Within RPBE on rescaled r²SCAN geometries, a fluorine interstitial (Fᵢ) in Ta₄N₅ (I4/m) (p(F₂) = 1 bar, compound formation neglected) (remark: not checked against measurements) is found to have a log10 of the fluorine solubility (atoms per host atom) at 100 °C of -15.6, a log10 of the fluorine solubility (atoms per host atom) at 400 °C of -10.6 and a log10 of the fluorine solubility (atoms per host atom) at 800 °C of -8.3.
A fluorine interstitial (Fᵢ) in Nb₄N₃ (I4/mmm) (F on the N site with the host atom pushed off it, p(F₂) = 1 bar, assuming no compound formation) was studied in r²SCAN+rVV10 on rescaled r²SCAN geometries (remark: not checked against measurements; the lowest interstitial has a host atom off its site, which may take a high barrier to reach; beyond the dilute limit, so only a formal value), where its log10 of the fluorine solubility (atoms per host atom) at 100 °C equals 12.0, its log10 of the fluorine solubility (atoms per host atom) at 400 °C equals 5.0 and its log10 of the fluorine solubility (atoms per host atom) at 800 °C equals 1.8.